Computed values

Eu₂IBrF₂ (space group P4mm, #99); BEEF-vdW; heat of formation: -2.95 eV per atom
defect chalcopyrite mercury gallium selenide (space group I4̄, #82); HSE06; theoretical E_g: 1.90 eV; vs experimental value: band gap 1.95 eV (defect chalcopyrite, 298 K)
KH₂I₂ (space group P4̄m2, #115); r2SCAN; heat of formation: -0.66 eV per atom
KNiTe (space group P4/nmm, #129); r2SCAN+rVV10; average volume per atom: 25.1 Å3/atom
KMn₄O₈ (space group C2/m, #12); HSE06; magnetization M: 0.38 μB per atom
Cs2KCu3F12 (space group C2/m); r2SCAN; crystal density: 4.24 g/cc; formation energy ΔE_cp relative to the most competing phases: -15 meV atom⁻¹; cohesion energy: 3.57 eV per atom
Ti₂FeAl (space group Fm3̄m, #225); PBE; heat of formation: -0.28 eV per atom
Hf₅Re₄Cu (space group P4/nmm, #129); r2SCAN; heat of formation: -0.33 eV per atom
CuMn₂F₆ (space group Cmc2₁, #36); r2SCAN+U; theoretical E_g: 1.37 eV
CaCuO2Br (space group Cmmm); r2SCANh; theoretical E_g: 0.75 eV
Rb₂AlHF₄ (space group P4/mmm, #123); r2SCAN; crystal density: 3.22 g/cc; formation energy ΔE_cp relative to the most competing phases: 21 meV atom⁻¹; cohesion energy: 4.23 eV per atom
BaCaI₄ (space group P2₁2₁2₁, #19); HSEsol; average volume per atom: 41.0 Å3/atom